Computed values

Q: What does LDA give for tetragonal V2PdCu (No. 123) (on the lattice of V2NiCu)?
A: The density of states within about 0.2 eV of the Fermi energy is 0.934 states/eV per atom and the mean carrier speed at the Fermi energy is 3.795 10⁵ m/s.